Calculated properties

RuW$_{2}$Ta$_{3}$(110) (P4/mmm, No. 123), 9.0 Å thick film | HSEsol | density of states within about 0.2 eV of the Fermi energy 0.576 states/eV per atom